Formula; Symmetry; System; Functional; Remark; Result
Fe3PtNi2; Cmmm, no. 65; (1 0 0) facet, 3.6 Å slab; DFT (LDA); -; magnetic moment 1.8 μB per atom
MgPtPdAg; Pmmm; neutral Pt vacancy, 32-atom cell, from the pure elements; DFT (r2SCAN); -; formation energy 1.4 eV
InGaTe5; Cmc2_1, no. 36; -; r2SCAN+D3(BJ); -; volume 34 Å³ per atom
Pt3TeSe4S; Cm; -; TM; doubtful: it includes the strain energy of another functional's geometry; formation energy -0.4 eV per atom
Sc3Ir2Co; P-3m1, no. 164; Zr replacing Sc (ZrSc) (next to 1 Co and 7 Ir), 5.56% Zr-doped; hybrid DFT (HSE06); doubtful; net spin moment of the cell 3.566 μB
In2Ga2AsSb3; Amm2, no. 38; neutral As monovacancy (VAs), 32-atom supercell, elemental reference states; r2SCAN+rVV10; doubtful: it includes the strain energy of another functional's geometry; formation energy 2.7 eV
Ta3NbS8; R3m, no. 160; -; rev-vdW-DF2; -; formation energy -1.2 eV per atom
NaPbIrH6; F-43m; Mn substituting for Ir, 1 in 4; DFT (LDA); -; "net spin moment of the cell 2 μB; largest spin moment on one atom 1.834 μB"